With MACE-MPA-0 (machine-learned potential), we obtain for C5Ti8 (R-3m) an atomic volume of 12 Å³ per atom.
With DFT-PBEsol, we obtain for ZrMoS3Te (P3m1) an electronic density of states near the Fermi level (within about 0.2 eV) of 0.619 states/eV per atom.
With DFT-PBEsol, we obtain for antiperovskite CFe3Ga (ferromagnetic (111) sheets with alternating magnetization) an atomic volume of 10 Å³ per atom.
Calculations on CdS3Se3Zn5 (Cm) ((001) in-plane biaxial strain of -1%) with SevenNet-0 (machine-learned potential) yield an energy relative to the unstrained structure of 1.238 meV/atom and a direction-averaged in-plane stress σip (positive for tension) of -0.872 GPa.
With GLLB-SC, we obtain for Hf3O8Sn (P4/mmm) a CBM effective mass of 0.46 mₑ.
With PBE+D3, we obtain for Al3B5N8 (P3m1) an electronic density of states near the Fermi level (within about 0.4 eV) of 0.174 states/eV per atom.
With DFT-PBEsol, we obtain for B3PSb2 (P3m1) (+1% biaxial strain in the (0001) plane) a strain along the (0001) plane normal of -0.282 %.
With DFT-PBE, we obtain for In2GaAlO6 (P-6m2) a softest optical mode frequency at q = 0 (negative if unstable) of 86.10 cm⁻¹.
Calculations on BBrN2Sr2 (R-3m) ((0001) in-plane biaxial strain of -1%) with PET-OMat-S (machine-learned potential) yield an energy relative to the unstrained structure of 1.335 meV/atom and a direction-averaged in-plane stress σip (positive for tension) of -0.947 GPa.
Calculations on B1 FK ((001) in-plane biaxial strain of +0.8%) with PBEsol+D3(BJ) yield an energy relative to the unstrained structure of 0.693 meV/atom and a direction-averaged in-plane stress σip (positive for tension) of 0.748 GPa.
Calculations on InPbSr (Pnma) with DFT-PBEsol yield a density of 7.342 g cm⁻³, an average nearest-neighbor distance of 3.170 Å, a lattice parameter a of 7.869 Å, a cell parameter along the b axis of 4.853 Å, a length of lattice vector c of 9.705 Å and a mean distance d_avg of the 9 nearest atoms from the Pb site of 3.319 Å.
With DFT-PBEsol, we obtain for Te4Zr5 (I4/m) a ΔHf of -0.9 eV per atom.